- 9R perovskite BaSiO3, Mg_Si defect: r2SCAN, against HSE06's band edges energy separation between the deepest defect level and the nearest band edge 1.41 eV
- MgZn2Se3 (Cc), As_Se defect: r2SCAN, against HSE06's band edges energy separation between the deepest defect level and the nearest band edge 1.17 eV, acceptor transition level of the dopant relative to the valence-band maximum 1.17 eV
- Zn2TiO4 (Imma), Be_i defect: r2SCAN, against HSE06's band edges energy separation between the deepest defect level and the nearest band edge 0.53 eV
- rock-salt CaO (Fm-3m), interstitial Mg: r2SCAN, against HSE06's band edges energy separation between the deepest defect level and the nearest band edge 0.20 eV
- ZrO2 (P42/nmc), Be_i defect: r2SCAN, against HSE06's band edges energy separation between the deepest defect level and the nearest band edge 0.41 eV
- DyAsO4 (I41/amd), Ge_As defect: r2SCAN, against HSE06's band edges (remark: 4f levels left out) energy separation between the deepest defect level and the nearest band edge 1.74 eV, acceptor transition level of the dopant relative to the valence-band maximum 1.74 eV
- thoreaulite (SnTa2O6), Cu_i defect: r2SCAN, against HSE06's band edges energy separation between the deepest defect level and the nearest band edge 0.48 eV
- orthorhombic ZnGeN2, C_N defect: r2SCAN+rVV10, against HSE06's band edges energy separation between the deepest defect level and the nearest band edge 1.50 eV, acceptor transition level of the dopant relative to the valence-band maximum 1.50 eV